According to HSE06-D3(BJ)//r2SCAN+rVV10 with a ωB97M-V cluster correction, the etch step (*N)2(*NH)Ti(NH2) + HF(g) → (*N)2(*NH)TiF + NH3(g) (HF replacing NH2; Ti in place of the reacting Si atom) on β-Si3N4(0001) with NH2 and NH coverages of 6.0 and 6.0 nm⁻² (1.50 nm² surface cell) (remark: not checked against measurements; a proton is already shared or passed in the adsorbed state) has a reactant adsorption energy (negative if bound) of -0.95 eV.
At the RPBE//r2SCAN+rVV10 level, the reaction H2O(g) → O(surface) + H2(g) on Ge(100)-(2×1) whose dimer atoms each bear one Cl, after 6.3 O per nm² have adsorbed (1.28 nm² surface cell) (remark: r2SCAN+rVV10 missed its lab check on metals; a rebuilt layer, which a real surface needn't reach) shows a ΔEr averaged over coverage from 0 to this value of 0.42 eV.
At the LAK on r2SCAN geometries level, an O atom (bonded to 3 In and 1 Zn; 3.25 Å from the defect) at interstitial H (charge +1; as a hydroxyl; nearest metals Zn at 2.4 Å, In at 2.6 Å, In at 2.7 Å, In at 2.7 Å and Zn at 3.0 Å) in amorphous indium-zinc oxide (2:1 In:Zn) (remark: such values missed their lab check; a learned potential made the glass; includes a lasting rearrangement of the glass) shows an electric quadrupole coupling constant C_Q of the O-17 nucleus of 1.52 MHz.
At the r2SCAN on r2SCAN+rVV10 geometries level, intact adsorbed HBr on surface-hydroxylated m-ZrO2(-111) (4.5 OH_br/nm²) (θ = 0.75 nm⁻²) (remark: at best metastable, as a reacted form is lower) shows a vacuum level (VL) shift due to the adsorbate, referenced to the adsorbate-free surface of -0.19 eV.
According to rev-vdW-DF2, Re_3 cluster supported on a WS2 monolayer (minimum-energy configuration found, non-reacted with the surface) (remark: the same calculation in r2SCAN+rVV10 missed its lab check; the intact adatom is only metastable; rests on an intact structure that is metastable against reacting with the surface) has an Eb/n relative to isolated adatoms (positive = attractive) of 2.56 eV and an E_detach (one atom to an isolated adatom) of 4.10 eV.
According to optB88-vdW//rev-vdW-DF2, adsorbed C2H2 on IrAl(110) (mixed Al/Ir termination, Al precoverage 15.6 nm⁻²) (surface cell area 1.02 nm²) (remark: the same calculation in rev-vdW-DF2 missed its lab check on clean surfaces) has an energy of adsorption (negative = exothermic) of -2.15 eV and a ΔE_ads relative to the clean surface (positive = weaker adsorption) of 0.45 eV.
According to DFT-r2SCAN, the recoil ejection of HfCl3 from the surface of amorphous HfO2 loaded with 5.0 nm⁻² HCl, starting from the bare surface (whole-group outward normal kick of HfCl3 (shared ligands counted), surface bonds 3 Hf-O + 2 Cl-Hf, Hf depth 2.27 Å below the highest atom, 1.19 nm² cell at 0 K) (remark: a learned potential made the glass) has a mean Hf–O anchoring bond length, pre-kick of 2.08 Å, a mean Cl–Hf anchoring bond length, pre-kick of 2.64 Å, a mean d_Hf-Cl within the group before the kick of 2.54 Å, a total Bader charge of the group before recoil of 0.54 e, a Bader partial charge on the recoil hafnium atom before it is kicked of 2.53 e and a mean Bader charge ⟨q_Hf⟩ of its bonding partners before the recoil of 2.60 e.
According to rev-vdW-DF2, IrF4 on Ir(100) has a shortest Ir(adsorbate)–Ir(surface) bond length of 2.36 Å, a d(F_ads–Ir_surf), shortest of 2.28 Å and a d_Ir–F of the adsorbed species of 2.01 Å.
At the r2SCAN+rVV10 level, an O atom (in O3; bonded to O, and to Si of the surface) of reacted O3 (turned into ClO3 (with Cl from the slab, on Si)) on Cl-terminated α-cristobalite SiO2(101) (4.9 Cl/nm²) (θ = 0.61 nm⁻²) (remark: other products may be lower) shows an O-O bond distance of 1.53 Å, an O(adsorbate)-Si(surface) bond distance of 1.66 Å and a Δz above the uppermost heavy atom of the adsorbate-free surface of -0.8 Å.
According to DFT (LDA), monolayer TaOClI of NbOI2 type, Cl-top and I-bottom (initialized with a polar distortion and relaxed) (remark: the same calculation in r2SCAN+rVV10 missed its lab check; it has no polar well) has a metal polar displacement along the M–O chain axis of 0.000 Å.
At the harmonic transition-state theory on r2SCAN+rVV10//rev-vdW-DF2 level, the reaction SiH3N(CH3)2* → N(CH3)2* + SiH3* on Si-terminated CoSi2(111) precovered with 2.7 Me-amd per nm² (1.49 nm² cell, Me-amd: N,N'-dimethylacetamidinate) (remark: the same calculation in rev-vdW-DF2 missed its lab check on clean surfaces' barriers; an adsorbed state may be short-lived; the layer has a lower arrangement that the search missed; the layer rearranges into a higher form than its reference, and a lower one may exist; only an estimate, as no saddle converged; may be too fast, as any rise to the separated fragments isn't counted) shows a log₁₀ of the forward rate constant kf (s⁻¹) at 200 °C of -0.9, a log₁₀ of the forward rate constant kf (s⁻¹) at 300 °C of 1.0 and a log₁₀ of the forward rate constant kf (s⁻¹) at 400 °C of 2.4.
At the PW6B95-D3(BJ)//ωB97X-D3(BJ) level, the gas-phase ligand exchange MoO2Br2 + Ga(CH3)3 → MoO2(CH3)Br + Ga(CH3)2Br (remark: not checked against measurements) shows an enthalpic barrier at 298 K from infinitely separated reactants along the singlet reaction path of -4.7 kJ/mol.
At the DFT-r2SCAN level, the F-43m phase of AlAs with S-for-As substitution at 6.25% of the As positions (doping level 1.4×10²¹ cm⁻³) (neutral dopants in a periodic supercell, undoped r2SCAN lattice parameters, without SOC) (remark: not checked against measurements) shows a number of free electrons per dopant atom of 1.
At the DFT-HSE06 level, O_i near the SiO2/Si0.75Ge0.25(110) interface, Si0.75Ge0.25 strained to Si (0.3 Å into the Si0.75Ge0.25 from interface 1, bonded to 2 Si at charge 0, bonded to 2 Si at charge -2, Fermi level at the VBM of Si0.75Ge0.25, against O2 molecules) (remark: one site in one model; not checked against measurements) shows a formation energy (q = 0) of -3.85 eV and a formation energy (q = -2) of 1.02 eV.
According to optB88-vdW//rev-vdW-DF2, Rh(CH2CHCH2)2* dissociation into Rh(CH2CHCH2)* and CH2CHCH2* on Rh(100) (remark: this method puts whole depositions too far uphill) has a reaction energy with each species adsorbed separately of -0.14 eV.
At the harmonic transition-state theory on r2SCAN+rVV10//rev-vdW-DF2 level, the decomposition of SiHCl3* to SiCl3* + H* over silicon-terminated NbSi2(10-12) with preadsorbed chlorine (9.1 atoms/nm²) (surface cell area 1.53 nm²) (remark: the same calculation in rev-vdW-DF2 missed its lab check on clean surfaces' barriers; the surface itself rearranges; the layer rearranges into a lower form than its reference; an adsorbed state may be short-lived; the layer has a lower arrangement that the search missed; counts from the reactant's rearranged layer; the top may be too high, as its layer is in a higher form than the reactant's; the search may have missed a lower arrangement of the layer; may include a further rebuilding of the surface; may be too fast, as any rise to the separated fragments isn't counted) shows a log₁₀ of the forward rate constant kf (s⁻¹) at 200 °C of -7.0, a log₁₀ of the forward rate constant kf (s⁻¹) at 300 °C of -3.6 and a log₁₀ of the forward rate constant kf (s⁻¹) at 400 °C of -1.2.
According to DFT-r2SCAN, Ta on Ni's site in amorphous Ni50Ta50 (mean over sites) (remark: not checked against measurements; a learned potential made the glass; only 2 sites gave a value) has a substitutional energy with respect to bulk tantalum and bulk nickel of 1.06 eV.
At the DFT (LDA) level, a bilayer of GaSe-type GaInTe2 (Te-Ga-In-Te from the bottom) on GaSe-type GaInTe2 (Te-In-Ga-Te from the bottom) sliding from AbbA BccB to AbbA CaaC stacking (stacking order: bottom → top, anions: uppercase) (remark: the same calculation in r2SCAN+rVV10 missed its lab check) shows a Frenkel–Kontorova width of a shear-type domain wall of 3.15 nm.
According to PBEsol on rescaled r2SCAN geometries, PdSi (Pnma) (remark: not checked against measurements) has an area-normalized bulk ballistic conductance G_bal/A along [010] at room temperature of 0.499 ×10¹⁵ S/m².
At the dielectric-dependent r2SCAN hybrid on r2SCAN geometries level, substitutional Ni on the Ga site at the Ga-core 30° Shockley partial in GaP (F-43m) (Burgers vector 1/6⟨112⟩, line along ⟨110⟩, glide plane (111), core structure: glide set, with its core atoms paired along the line, one defect per 15.4 Å of line) (remark: the same calculation in r2SCAN missed its lab check in Si) shows a defect–dislocation binding energy at midgap EF, q = 0 at the core and q = -1 in the bulk, positive for attraction of 0.32 eV.
According to ωB97M-V//PBE0-D3(BJ), the gas-phase reaction CH3CH2NCH2 → C2H4 + CH2NH (remark: not checked against measurements) has a ΔHr(T = 298 K) of 91.3 kJ/mol.
According to DFT-r2SCAN, a pair made of H in an interstitial position and Mg replacing Al in rhombohedral perovskite AlLaO3 (charge -2, C1 symmetry, local vibrational mode: the highest of 3) (remark: may depend on the cell's size and k-points) has a fraction of the mode's kinetic energy localized on the defect's H atom of 0.99 and a tilt of the defect H atom's oscillation direction away from the c-axis of 55 degrees.
According to rev-vdW-DF2, RhCl2* on Al/Rh-terminated RhAl(110) precovered with 7.9 CH/nm² (surface cell area 1.01 nm²) (remark: this method missed its lab check on clean surfaces; the surface itself rearranges; the search may have missed a lower arrangement of the layer) has an E_f [reference phases: Rh(s), HCl(g), H2(g)] of -2.87 eV and a ΔE_ads relative to the clean surface (positive = weaker adsorption) of -1.23 eV.
At the DFT-r2SCAN level, an interstitial Be in fluorinated silica glass (SiOF) containing 7% F (EF at midgap) (remark: not checked against measurements; the glass is a bond-switching model; no lower charge was tried) shows a lowest-energy charge state of 0.00 e.
At the PBEsol ΔSCF on HSE06 geometries level, an Al atom (bonded to 5 O at 1.84 to 2.21 Å and 1 As at 2.59 Å; bonded to the added O; 1.3 Å into the amorphous Al2O3 from the interface) at an As dangling bond (backed by one Al, one Ga and one In) with added OH (charge -2; 0.1 Å into the In0.5Ga0.5As from the interface) in a stack of Al2O3 on the As-terminated In0.5Ga0.5As(001) surface (remark: atoms' shifts narrowly missed their lab check; one small model of the interface; the alloy is an ordered stand-in; the passivant doesn't stay bonded at the defect; the defect has rebonded away from its first site; the frozen core made Al's shifts 12% off in test molecules) shows a XPS binding-energy shift of Al 2p from the same atom's defect-free value of -0.69 eV, an initial-state Al 2p binding energy shift relative to the same atom in the defect-free structure of -0.73 eV and a contribution of final-state screening to the aluminum 2p XPS shift compared with the same atom without the defect of 0.04 eV.
At the PBE0-D3(BJ)//ωB97X-D3(BJ) level, the gas-phase ion-pair formation e⁻ + LaCp2Br → LaCpBr⁺ + Cp⁻ + e⁻ (remark: not checked against measurements) shows a thermochemical threshold at 0 K of 7.74 eV.
According to DFT-r2SCAN, interfacial Ti in the Ir(111)/N-TaN(0001) coincidence interface (N-terminated TaN, WC structure type) (most stable interstitial site, one solute atom per 1.02 nm², matched at 16:13 surface cells, rotated by 13.9°, TaN strained by 2.7% and 2.7%) (remark: not checked against measurements; an idealized interface, with no sites tried inside the TaN) has an energy change on moving the solute from a substitutional site in bulk Ir to the segregation site of -1.13 eV.
At the CCSD(T)//ωB97X-D3(BJ) level, the gas-phase dissociative electron attachment e⁻ + ZrCl4(NCMe) → ZrCl3(NCMe) + Cl⁻ (NCMe: acetonitrile) (remark: not checked against measurements) shows a thermochemical threshold at 0 K of 1.03 eV.
According to DFT-HSE06, an N dangling bond (backed by three Ga) near the interface of Si3N4 on GaN(1-100) (0.8 Å into the GaN from interface 1) (remark: one site in one model; the carrier is trapped on other atoms nearby; this method failed its lab check on Si and SiC) has an ε(+1/0) − E_VBM, GaN of 0.97 eV, an EC − Et (+1/0, GaN) of 2.24 eV, a +1/0 trap level above the valence band edge of amorphous Si3N4 of 0.29 eV, a trap level (+1/0) below EC of a-Si3N4 of 4.15 eV, an ε(0/-1) − E_VBM, GaN of 1.60 eV and an EC − Et (0/-1, GaN) of 1.61 eV.
According to DFT-PBEsol, substitution of Si by Ni at the coincidence interface formed by the Si-terminated (111) surface of CoSi2 and the (0001) surface of β-Si3N4 (one solute per 0.49 nm² of interface, lattice-matched at 4:1 surface cells with a 0° twist, mismatch strain of -1.2% and -1.2% taken up by Si3N4) (remark: not checked against measurements; an idealized interface, with no sites tried inside the Si3N4; depends on the coverage, as the cell is narrow) has a min E_seg vs. substitutional solute in bulk CoSi2 (E_seg < 0: segregation favored) of -0.33 eV.
At the r2SCAN+rVV10//rev-vdW-DF2 level, Mo(C6H6)(CO)3* → Mo(cyclo[CCHCHCHCHCH])(CO)3* + H* on CO-precovered Mo(110) (9.1 CO/nm²) (surface cell area 1.75 nm²) (remark: the same calculation in rev-vdW-DF2 missed its lab check on clean surfaces' barriers; the barrier may be too high, as the path starts above the reactants' lowest state) shows an Ea from the adsorbed reactant of 2.95 eV.
At the DFT (LDA) level, HfO2, tetragonal, S.G. P42/nmc, cation sites 6.25% Y and 3.12% Mo (fully relaxed, single Hf29Y2MoO64 SQS) (remark: the same calculation in r2SCAN+rVV10 missed its lab check; the tetragonal cell has distorted in this method) shows an energy referenced to the polar Pca21 structure of 29.4 meV per formula unit.